hexagonal BN, Mg-on-B substitution (MgB), net spin 2 μB at charge +1 and 1 μB at charge 0 / HSE06 hybrid DFT (remark: it has rearranged away from the named sites) / mass-weighted displacement ΔQ between the charge states (+1/0) 1.45 amu^½ Å / largest displacement of an atom between the charge states (+1/0) 0.16 Å
diamond cubic Si (space group Fd3̄m, #227), complex formed by a substitutional Au dopant and a Li interstitial (Au_Si–Liᵢ), net spin 2 μB at charge 0 and 1 μB at charge -1 / HISS (remark: the spin is unsure) / mass-weighted displacement ΔQ between the charge states (0/-1) 1.78 amu^½ Å / largest displacement of an atom between the charge states (0/-1) 0.09 Å
MgO (space group Fm3̄m, #225), Au-on-Mg substitution (AuMg), net spin 1 μB at charge +2 and 2 μB at charge +1 / DD-r2SCAN (remark: the spin is unsure) / mass-weighted displacement ΔQ between the charge states (+2/+1) 1.58 amu^½ Å / largest displacement of an atom between the charge states (+2/+1) 0.16 Å
interstitial Si atom in the vicinity of the SiO₂/Si₃N₄ interface, 2.4 Å into the amorphous Si3N4 from interface 1, bonded to 2 N + 1 O + 1 Si at charge +2, bonded to 2 N + 1 Si at charge -2 / HSE06 hybrid DFT (remark: one site in one model; includes a wider rearrangement of the stack; the defect moves or rebonds away from this site; its depth differs with its charge; this method missed its lab check; includes rebonding) / mass-weighted displacement ΔQ between the charge states (0/-2) 18.5 amu^½ Å
bixbyite In2O3 (space group Ia-3), Ag on In's site, on the In site with 6 O neighbours at a mean 2.18 Å, net spin 1 μB at charge +1 and 0 μB at charge 0, in a metastable form at charge 0 / HSE06 hybrid DFT / mass-weighted displacement ΔQ between the charge states (+1/0) 2.32 amu^½ Å / largest displacement of an atom between the charge states (+1/0) 0.27 Å
4H-SiC (space group P63mc), Si on C's site next to interstitial F, on the quasi-cubic site of C, net spin 1 μB at charge +2 and 0 μB at charge +1, in a metastable form at charge +2 / DD-r2SCAN (remark: one charge is never the lowest (negative U)) / mass-weighted displacement ΔQ between the charge states (+2/+1) 1.28 amu^½ Å / largest displacement of an atom between the charge states (+2/+1) 0.18 Å
wurtzite GaN, complex formed by an Al-on-Ga substitution and a Li-on-Ga substitution (AlGa–LiGa), net spin 1 μB at charge -1 and 0 μB at charge -2 / r2SCAN meta-GGA / mass-weighted displacement ΔQ between the charge states (-1/-2) 1.43 amu^½ Å / largest displacement of an atom between the charge states (-1/-2) 0.19 Å
A-La₂O₃, N-on-O substitution (NO), net spin 1 μB at charge +6 and 0 μB at charge +5, in a metastable form at charge +5 / DD-r2SCAN (remark: it has rearranged away from the named sites; one charge is never the lowest (negative U); an unsure charge correction) / mass-weighted displacement ΔQ between the charge states (+6/+5) 3.13 amu^½ Å / largest displacement of an atom between the charge states (+6/+5) 0.15 Å